First-principles data

GaAs, Zn_Ga–Ga_As complex, charge -1, atom: Zn with 3 As at 2.39 Å and 1 Ga at 3.07 Å, part of the defect
functional: HSE06 ΔSCF on r2SCAN geometries
remark: such values missed their lab check, which had only other elements; one k-point can split like atoms by about 0.3 eV
Zn 2p core-level shift with respect to Zn_Ga in the -1 charge state: 0.65 eV

non-crystalline In–Ga–Zn oxide with [In]:[Ga]:[Zn] = 1:3:6, Zn atom (neighbours O at 1.96, 1.98 and 2.05 Å; H at 1.58 Å; nearest metal Zn at 2.87 Å; 1.58 Å from the defect) at interstitial H (charge -1; as H on metal; nearest metals Zn at 1.6 Å, In at 2.2 Å, Zn at 2.6 Å, Ga at 2.7 Å and Ga at 3.1 Å)
functional: LAK ΔSCF on r2SCAN geometries
remark: not checked against measurements; a learned potential made the glass; usually not the lowest form at this charge; includes a lasting rearrangement of the glass; without the cell's charged background, about 0.2 eV higher per unit of positive charge
Zn 2p core-level shift (CLS) from the mean Zn binding energy in the pristine film: 0.05 eV

reduced-density amorphous InGaZnO4 (ρ = 5.24 g cm⁻³), Zn atom (neighbours O at 1.90, 1.97 and 1.98 Å; H at 1.72 Å; nearest metal Ga at 3.01 Å; 1.72 Å from the defect) at an O vacancy holding two H (charge 0; as two H on metals; the missing O was bonded to 1 In, 1 Ga and 1 Zn; nearest metals Ga at 1.7 Å, Zn at 2.0 Å, In at 2.6 Å, Zn at 3.0 Å and In at 3.6 Å)
functional: r2SCAN ΔSCF
remark: not checked against measurements; a learned potential made the glass; includes a lasting rearrangement of the glass
Zn 2p core-level shift (CLS) from the mean Zn binding energy in the pristine film: -0.08 eV

amorphous In-Ga-Zn oxide (In:Ga:Zn = 2:1:2), metal with a share of the trapped electrons at interstitial H (charge -1; with two electrons trapped on metals)
functional: LAK ΔSCF on r2SCAN geometries
remark: not checked against measurements; a learned potential made the glass; without the cell's charged background, about 0.2 eV higher per unit of positive charge; most sites may ionize in a larger cell; most sites include a lasting rearrangement of the glass; most sites are probably less stable than at charge +1
Zn 2p XPS binding-energy shift from the element's average in the defect-free film (mean over 13 Zn-occupied sites): -0.22 eV
lowest shift in Zn 2p core-electron binding energy (ΔCEBE) among 13 zinc sites, measured from the zinc mean in the defect-free film: -0.86 eV
maximum ΔE_B(Zn 2p) over 13 Zn-occupied sites, referenced to the mean for Zn in the defect-free film: 0.24 eV

a-In-Zn-O (cation ratio In:Zn = 1:1), metal atom (of those within 4 Å) whose 1s level changes most at interstitial H (charge +1)
functional: r2SCAN ΔSCF
remark: not checked against measurements; a learned potential made the glass; without the cell's charged background, about 0.2 eV higher per unit of positive charge; some sites aren't minima in HSE06; some sites include a lasting rearrangement of the glass
Zn 2p XPS binding-energy shift from the element's average in the defect-free film (mean over 14 Zn-occupied sites): 0.32 eV
lowest shift in Zn 2p core-electron binding energy (ΔCEBE) among 14 zinc sites, measured from the zinc mean in the defect-free film: -0.21 eV
maximum ΔE_B(Zn 2p) over 14 Zn-occupied sites, referenced to the mean for Zn in the defect-free film: 0.87 eV

non-crystalline In–Ga–Zn oxide with [In]:[Ga]:[Zn] = 4:1:1, Zn atom (neighbours O at 1.82, 1.90 and 1.92 Å; nearest metal In at 3.01 Å; 2.4 Å from the defect) at an O vacancy (charge +2; the missing O was bonded to 2 In and 1 Zn; nearest metals In at 2.3 Å, Zn at 2.4 Å, In at 2.6 Å, Zn at 2.9 Å and In at 3.1 Å)
functional: HSE06 ΔSCF on r2SCAN geometries
remark: not checked against measurements; a learned potential made the glass; without the cell's charged background, about 0.2 eV higher per unit of positive charge
Zn 2p core-level shift (CLS) from the mean Zn binding energy in the pristine film: 0.64 eV

ZnSe, Vac_Zn–Vac_Zn complex, charge -2, atom: Zn with 3 Se at 2.37 to 2.40 Å, 4.3 Å from the defect
functional: HSE06 ΔSCF on r2SCAN geometries
remark: such values missed their lab check, which had only other elements
Zn 2p core-electron binding energy shift (ΔCEBE) relative to the pristine lattice: 0.21 eV

a-In-Zn-O (cation ratio In:Zn = 1:2), Zn atom (neighbours O at 1.94, 2.02, 2.03, 2.06 and 2.29 Å; nearest metal Zn at 2.97 Å; 2.92 Å from the defect) at interstitial H (charge +1; as a hydroxyl; nearest metals Zn at 2.3 Å, Zn at 2.5 Å, In at 2.7 Å, In at 2.7 Å and In at 2.7 Å)
functional: LAK ΔSCF on r2SCAN geometries
remark: not checked against measurements; a learned potential made the glass; without the cell's charged background, about 0.2 eV higher per unit of positive charge
Zn 2p core-level shift (CLS) from the mean Zn binding energy in the pristine film: -0.04 eV

cuprite Cu2O, Zn_Cu–N_O complex, charge 0, atom: Zn with 1 N at 1.83 Å and 1 O at 1.86 Å, part of the defect
functional: HSE06 ΔSCF on r2SCAN geometries
remark: such values missed their lab check, which had only other elements
Zn 2p core-level shift with respect to Zn_Cu in the +1 charge state: -1.08 eV

amorphous Ga-Zn oxide (Ga:Zn = 5:1), Zn atom (neighbours O at 1.91, 1.93, 2.00 and 2.03 Å; nearest metal Ga at 2.84 Å; 2.54 Å from the defect) at an O vacancy (charge +2; the missing O was bonded to 3 Ga and 1 Zn; nearest metals Ga at 1.9 Å, Ga at 2.3 Å, Zn at 2.5 Å, Ga at 2.8 Å and Ga at 3.0 Å)
functional: HSE06 ΔSCF on r2SCAN geometries
remark: not checked against measurements; a learned potential made the glass; includes a lasting rearrangement of the glass; without the cell's charged background, about 0.2 eV higher per unit of positive charge
Zn 2p core-level shift (CLS) from the mean Zn binding energy in the pristine film: -0.16 eV

a-Ga-Zn-O (cation ratio Ga:Zn = 1:5), Zn atom (neighbours O at 1.93, 1.94 and 1.95 Å; H at 1.68 Å; nearest metal Ga at 2.82 Å; 1.68 Å from the defect) at an O vacancy with one H 2.1 Å away (charge -1; as H on metal; the missing O was bonded to 1 Ga and 2 Zn; the metals nearest to the vacant site are Ga at 1.4 Å, Zn at 1.7 Å, Zn at 1.7 Å, Zn at 2.9 Å and Ga at 3.2 Å)
functional: r2SCAN ΔSCF
remark: not checked against measurements; a learned potential made the glass; metals trap two of the electrons, and in HSE06 such forms are almost never as stable as charge +1; without the cell's charged background, about 0.2 eV higher per unit of positive charge
Zn 2p core-level shift (CLS) from the mean Zn binding energy in the pristine film: -0.25 eV

non-crystalline In–Ga–Zn oxide with [In]:[Ga]:[Zn] = 1:3:2, Zn atom (neighbours O at 1.93, 1.97, 2.04 and 2.16 Å; nearest metal Zn at 2.68 Å; 3.68 Å from the defect) at interstitial H (charge +1; as a hydroxyl; nearest metals Ga at 2.4 Å, In at 2.6 Å, Ga at 2.7 Å, Zn at 2.9 Å and Ga at 3.2 Å)
functional: r2SCAN ΔSCF
remark: not checked against measurements; a learned potential made the glass; without the cell's charged background, about 0.2 eV higher per unit of positive charge
Zn 2p core-level shift (CLS) from the mean Zn binding energy in the pristine film: 0.21 eV